DFT results

monoclinic HfO₂, Si_Hf–C_O complex, charge +3, spin 1/2, on the O site with 3 Hf at a mean 2.08 Å, about C1 symmetry, nucleus: O with 1 C at 1.38 Å and 2 Hf at 2.12 to 2.19 Å, 1.38 Å from the atom with the most spin by PBEsol on HSE06 geometries → isotropic ¹⁷O hyperfine coupling a -10.5 MHz, axial ¹⁷O hyperfine coupling b (A∥ = a + 2b) -13.2 MHz, quadrupole coupling eQVzz/h of ¹⁷O -7.13 MHz, net spin on the atom (in its Voronoi cell) 0.085 electrons
quartz (SiO₂) (P3₂21), Hᵢ–B_Si complex, charge -1, spin 1/2, about C1 symmetry, nucleus: O with 2 Si at 1.60 to 1.63 Å, 2.35 Å from the atom with the most spin by DD-PBE0 on HSE06 geometries (remark: this charge is never the stable one) → isotropic ¹⁷O hyperfine coupling a -28.1 MHz, axial ¹⁷O hyperfine coupling b (A∥ = a + 2b) -3.93 MHz, quadrupole coupling eQVzz/h of ¹⁷O -5.82 MHz, net spin on the atom (in its Voronoi cell) 0.022 electrons
θ-Al2O3 (C2/m), vacancy of O, charge +1, spin 1/2, on the O site with 3 Al at a mean 1.83 Å, about Cs symmetry, nucleus: O with 3 Al at 1.75 to 1.89 Å, 3.18 Å from the atom with the most spin, mean of 2 alike by r2SCAN on HSE06 geometries (remark: this charge is never the stable one; in a test radical the isotropic part was over 25% off the all-electron value) → isotropic ¹⁷O hyperfine coupling a -11.8 MHz, axial ¹⁷O hyperfine coupling b (A∥ = a + 2b) -2.71 MHz
InGaZnO4 (P2/m), vacancy of Ga next to interstitial H, Ga and Zn ordered in rows, charge -1, spin 1/2, about C1 symmetry, nucleus: O with 2 Ga at 1.89 to 2.18 Å and 2 Zn at 1.98 to 1.99 Å, 2.55 Å from the atom with the most spin by r2SCAN on HSE06 geometries (remark: this charge is never the stable one; in a test radical the isotropic part was over 25% off the all-electron value) → isotropic ¹⁷O hyperfine coupling a -21.8 MHz, axial ¹⁷O hyperfine coupling b (A∥ = a + 2b) -15.6 MHz